Crystal; Symmetry; Case; Theory; Result
CaMg2Zn9; C2/m; Hg substituting for Zn (site 2 of 3), 1 in 27; r2SCAN+SOC; DOS within ~0.4 eV of EF 0.267 states/eV per atom
Sr2Ga2Al; C2/m; Cu substituting for Ga (9-fold site), 1 in 12; GGA-PBEsol; DOS within ~0.4 eV of EF 0.526 states/eV per atom
D022 VAl3; -; Pt-on-Al substitution (Pt(Al)) (site 1 of 2), on 1 of 27 sublattice sites; HSE; DOS within ~0.4 eV of EF 0.338 states/eV per atom
Ni3In7; Im-3m; neutral In-site vacancy (V(In)) (7-fold site), 40-atom host supercell; r²SCAN; DOS within ~0.4 eV of EF 0.346 states/eV per atom
La3Pt3Bi4; I-43d; Hf-on-La substitution (Hf(La)), with 16.7% hafnium; rVV10; DOS within ~0.4 eV of EF 0.728 states/eV per atom
HfNb2Ti3C6; C2/m; neutral Ti-on-Nb antisite (Ti(Nb)), 36-atom host supercell; r2SCAN+SOC; DOS within ~0.4 eV of EF 0.241 states/eV per atom
La2Ir4RhGe3; C222; Ag substituting for Ir (site 1 of 3), 1 in 12; r2SCAN-L; DOS within ~0.4 eV of EF 0.637 states/eV per atom
WC-type MoN; P-6m2; La substituting for Mo, 25% La; HSE; DOS within ~0.4 eV of EF 0.249 states/eV per atom
α-Ta2C; P-3m1; Pb-on-Ta substitution (Pb(Ta)), on 1 of 18 sublattice sites; r²SCAN; DOS within ~0.4 eV of EF 0.264 states/eV per atom
Be17Hf2; R-3m; Ti-on-Hf substitution (Ti(Hf)), on 1 of 4 sublattice sites; HLE17; DOS within ~0.4 eV of EF 0.177 states/eV per atom
LaPt2Ag3; P6/mmm; Sr-on-La substitution (Sr(La)), on 1 of 6 sublattice sites; GGA-PBEsol; DOS within ~0.4 eV of EF 0.326 states/eV per atom
TiW5PtAl; Pmm2; -; GGA-PBEsol; "DOS within ~0.4 eV of EF 0.875 states/eV per atom; G_VRH 112.9 GPa; E_Hill 296.8 GPa; max. Γ phonon freq. (computed cell) 349.1 1/cm; ν (Hill average) 0.315; polycrystalline longitudinal sound velocity 5.095 km/s"